DFT results

crystal; symmetry; case; functional; remark; result; lab value
Si2N2O; Cmc2_1, no. 36; (110) slab, slab thickness = 18.9 Å; SCAN; -; valence band maximum below the vacuum level 7.0 eV; -
fluorite SrF2; -; neutral vacant F site, 24-atom host supercell, F-rich regime; SevenNet-0 (machine-learned potential); -; ΔE_f 6.1 eV; -
TiZr2N3; P-3m1, no. 164; neutral vacant N site (next to 6 Zr), pure-element reservoirs, 24-atom supercell; GGA-PBE; -; ΔE_f 3.2 eV; -
NbMo; P2/m, no. 10; (100) slab, slab thickness = 9.3 Å; GGA-PBEsol; -; "average nearest-neighbor distance 2.611 Å; film thickness (nucleus to nucleus) 7.988 Å; shortest interatomic distance d_min 2.461 Å"; -
sylvite (KCl); -; (001) slab, slab thickness = 15.6 Å; r²SCAN; doubtful: it includes the strain energy of another functional's geometry; E_surf 0.1 J/m2; surface energy = 0.11 J/m² (single crystal, (001) face, 298 K, in air, cleavage)
ordered InSe0.5S0.5; P-3m1, no. 164; sheet, 2-layer slab; rSCAN; -; computed bandgap energy 1.6 eV; -
Mg2SSe; P4/mmm; (110) surface, 5.3 Å film; r²SCAN; -; E_surf 0.4 J/m2; -
InGa3Al2N6; P-4m2, no. 115; Hg-on-In substitution, on 1 of 4 sublattice sites; GGA-PBEsol; doubtful: it includes the strain energy of another functional's geometry; substitution energy 2.9 eV; -
body-centered cubic Ag; -; -; PET-OMAD-S (machine-learned potential); -; "elastic stiffness constant C11 107.6 GPa; elastic stiffness constant C12 116.0 GPa; elastic stiffness constant C44 67.19 GPa; highest zone-center phonon frequency of the computed cell 167.0 cm^-1"; -
ordered MgBr1.5Cl0.5; Cm, no. 8; -; PBE+D3(BJ); doubtful; harmonic mean of the directional hole effective masses 0.922 mₑ; -
AuSbTe2; R3m, no. 160; (11-20) slab, slab thickness = 8.3 Å; PBE+D3(BJ); -; mean density of states in a window of roughly ±0.2 eV centred on E_F 0.578 states/eV per atom; -
BiSb3Se2Te4; Cm, no. 8; sheet, 2-layer slab; r2SCAN+D3(BJ); doubtful; valence band maximum below the vacuum level 4.9 eV; -